Computed values

According to LAK ΔSCF on r2SCAN geometries, a Ga atom (with a share of the trapped electrons; neighbours O at 1.88, 1.94, 1.96 and 2.03 Å; nearest metal Ga at 2.57 Å; 4.29 Å from the defect) at interstitial H (charge -1; as a hydroxyl; nearest metals Ga at 2.4 Å, In at 2.4 Å, Ga at 2.5 Å, Zn at 2.6 Å and Ga at 2.7 Å) in amorphous InGaZnO_x (In/Ga/Zn molar ratio 1/4/1) (remark: not checked against measurements; a learned potential made the glass; metals trap two of the electrons, and in HSE06 such forms are almost never as stable as charge +1; without the cell's charged background, about 0.2 eV higher per unit of positive charge) has a Ga 2p chemical shift in binding energy, referenced to the average of all Ga sites in the defect-free film of 0.04 eV. At the r2SCAN ΔSCF level, P<sub>N</sub>–Li<sub>i</sub> in wurtzite GaN (charge +1, atom: Ga with 3 N at 1.88 to 1.99 Å, 1 P at 2.22 Å and 1 Li at 2.34 Å, 2.2 Å from the defect) (remark: such values missed their lab check, which had only other elements) shows a Ga 2p BE shift vs. pristine crystal of 0.51 eV, an initial-state contribution to the Ga 2p core-level shift relative to the perfect crystal of 0.79 eV and a final-state term of the Ga 2p CLS (referenced to the defect-free bulk) of -0.28 eV.